First-principles data

Bi$_{12}$HfO$_{20}$ (bismuth hafnium oxide) (I23, #197), +1.2% biaxial strain in the (001) plane
functional: r²SCAN
harmonic average of the effective mass of holes over crystal directions: 0.975 m_e
energy difference ΔE with respect to the unstrained lattice: 1.633 meV per atom
mean biaxial stress (tension positive): 1.622 GPa

C4H12I4N2 (P-1)
functional: rVV10
harmonic average of the effective mass of holes over crystal directions: 1.359 m_e